IrNi₅V₂ (Pbam, no. 55) by DFT (r2SCAN) → V/N 11 Å³ per atom
Na2SrHgF8 (P2/m) by DFT (r2SCAN) → V/N 14 Å³ per atom